* cubic Y2O3 (space group Ia-3, cubic), (Hf_Y + Ca_Y) complex, charge -1, spin 1/2, on the Y site with 6 O at a mean 2.28 Å and the Y site with 6 O at a mean 2.28 Å, about C1 symmetry, nucleus: Y with 6 O at 2.27 to 2.35 Å, with the most spin: r2SCAN on HSE06 geometries (remark: hardly checked against measurements for such a metal; the orbital term is left out, and may be large; the isotropic part lacks core polarization) isotropic HFCC of ⁸⁹Y -42.9 MHz, ⁸⁹Y uniaxial hyperfine constant (A∥ − a_iso)/2 -2.01 MHz
* monoclinic HfO2, (Y_Hf + Ti_Hf) complex, charge 0, spin 1/2, about C1 symmetry, nucleus: Y with 7 O at 2.15 to 2.46 Å, part of the defect, 4.54 Å from the atom with the most spin: HSE06 hybrid DFT (remark: a lower, rearranged state exists; the isotropic part lacks core polarization) isotropic HFCC of ⁸⁹Y -6.48 MHz, ⁸⁹Y uniaxial hyperfine constant (A∥ − a_iso)/2 -1.49 MHz